DFT results

| Formula | Case | Functional | Remark | Result |
|---|---|---|---|---|
| (0001) face of alpha-quartz SiO₂ bearing 9.7 geminal silanols per square nanometer | etch step (*O)2SiCl2 + HF(g) → (*O)SiCl2F + *OH (HF breaking the Si-O back bond), computational cell spanning 1.44 nm² in the surface plane | r2SCAN+rVV10 | not checked against measurements | E_ads of the reactant (negative if bound) -0.50 eV; energy change on forming the product from the separated reactants -0.01 eV; relative energy of the product at the best site found (separated reactants as zero) -0.58 eV |
| Si(100)-(2×1) passivated with one Cl per dimer atom (two per dimer) | etch step (*Ge)SiCl3 + HCl(g) → *GeH + SiCl4(g) (HCl breaking the last Si-Ge back bond; once the site has reacted with 2 Cl2; Ge in place of two of the site's Si neighbours), simulation cell with a 1.18 nm² cross-section parallel to the surface | rev-vdW-DF2//r2SCAN+rVV10 | not checked against measurements; includes the strain of a crowded layer | reactant adsorption energy before reaction (negative means binding) -0.20 eV |
| clean GaN(0001)-2×2 with Ga adatoms | reaction H2(g) → H* + H* (dissociative adsorption; H goes to the Ga adatom and H to the Ga rest atom) at an adatom and the nearest rest atom (bare Ga and bare Ga), 1.05 nm² cell | RPBE//r2SCAN+rVV10 | not checked against measurements | reactant adsorption energy (negative if bound) 0.10 eV; E(product) − E(separated reactants) -0.80 eV |
| H/Si(001)-(2×1), H-covered everywhere but the reaction site | reaction SiCl4(g) → SiCl3* + Cl* (dissociative adsorption; SiCl3 goes to the Ge atom and Cl to the Si atom) at neighbouring atoms of two dimers in one row (bare Si and bare Ge), cell cross-section 2.36 nm² parallel to the surface | rev-vdW-DF2//r2SCAN+rVV10 | not checked against measurements | reactant adsorption energy (negative if bound) -0.34 eV; E(product) − E(separated reactants) -2.44 eV |
| clean AlN(10-10) | reaction AlCl3(g) → AlCl2* + Cl* (dissociative adsorption; AlCl2 goes to the N atom and Cl to the Al atom) at two bonded surface atoms (bare Al and bare N), 1.23 nm² cell | rev-vdW-DF2//r2SCAN+rVV10 | not checked against measurements | reactant adsorption energy (negative if bound) -3.97 eV; E(product) − E(separated reactants) -4.07 eV |
| amorphous Si₃N₄ surface with 4.3 F/nm² and 4.3 NH/nm² | etch step (*N)2SiF2 + HF(g) → (*N)SiF3 + *NH (HF breaking the Si-N back bond; once the site has reacted with 1 HF), central Si with r(Si–F) = 1.58, 1.58 Å and r(Si–N) = 1.72, 1.74 Å before reaction, scissile bond 1.72 Å, A_cell = 1.16 nm² | r2SCAN+rVV10 | not checked against measurements; one patch of a glass that a learned potential made; one site of one small amorphous model; the surface is metastable, as it has a lower form | E_ads of the reactant (negative if bound) -0.44 eV; relative energy of the product at the best site found (separated reactants as zero) -1.49 eV |
| non-crystalline Al₂O₃ with 7.2 F atoms per square nanometre | ligand transfer F* + AlCl(CH3)2 → Cl* + AlF(CH3)2, which hands Cl to a top Al atom (originally bonded to 2 O and 2 F), simulation cell with a 1.11 nm² cross-section parallel to the surface | HSE06-D3(BJ)//r2SCAN+rVV10 | not checked against measurements; one patch of a glass that a learned potential made; the surface is metastable, as it has a lower form | reactant adsorption energy before reaction (negative means binding) -2.03 eV; energy of the separated products relative to the separated reactants -0.02 eV; E(adsorbed products) − E(separated reactants) -1.27 eV; desorption energy of the gaseous reaction product 1.25 eV |
| otherwise H-saturated 4H-SiC(0001̄) | reaction Al(CH3)3(g) → Al(CH3)2* + CH3* (dissociative adsorption) at two neighbouring top atoms (bare C and bare C), cell cross-section 0.98 nm² parallel to the surface | HSE06-D3(BJ)//r2SCAN+rVV10 | not checked against measurements; its electronic state is in doubt | reactant adsorption energy (negative if bound) -0.76 eV |
| bare (1̄11) surface of monoclinic HfO₂ | ligand transfer O* + SOCl2 → O-SOCl* + Cl*, which hands Cl to a top Hf atom (originally bonded to 6 O), simulation cell with a 1.31 nm² cross-section parallel to the surface | rev-vdW-DF2//r2SCAN+rVV10 | not checked against measurements | reactant adsorption energy before reaction (negative means binding) -1.03 eV |
| hydrogen-passivated germanium (111) surface | reaction Ge2H6(g) + H* → GeH3* + GeH4(g) (exchange with a surface group; the molecule's Ge atom gives one of its own H atoms to the leaving group, and takes the surface's) at a surface Ge atom, cell cross-section 1.25 nm² parallel to the surface | ωB97M-V//r2SCAN+rVV10 with a CCSD(T) cluster correction | not checked against measurements | reactant adsorption energy (negative if bound) -0.29 eV; reaction energy with both reactants and products at infinite separation -0.35 eV; reaction energy excluding product desorption (separated reactants to adsorbed products) -0.52 eV; energy cost of desorbing the gaseous product from the surface 0.18 eV |
| fluorinated monoclinic ZrO2(-111), with 18.0 F per nm² | ligand transfer F* + Ga(NMe2)3 → NMe2* + GaF(NMe2)2, which hands NMe2 to a top Zr atom (originally bonded to 5 F and 3 O), 1.33 nm² cell | r2SCAN+rVV10 | not checked against measurements; the starting site has a lower form; the surface is metastable, as it has a lower form | reactant adsorption energy before reaction (negative means binding) -1.15 eV; energy of the separated products relative to the separated reactants 0.39 eV; E(adsorbed products) − E(separated reactants) -1.23 eV; desorption energy of the gaseous reaction product 1.63 eV; reaction energy ΔE = E(separated products) − E(separated reactants), lowest-energy surface structure found 0.24 eV |
| clean Si(001)-2×1 | reaction BH3(g) → BH2* + H* (dissociative adsorption; BH2 goes to the Si atom and H to the P atom) at the two atoms of one dimer (bare Si and bare P), 2.36 nm² cell | RPBE//r2SCAN+rVV10 | not checked against measurements | reactant adsorption energy (negative if bound) -1.23 eV; E(product) − E(separated reactants) -0.74 eV |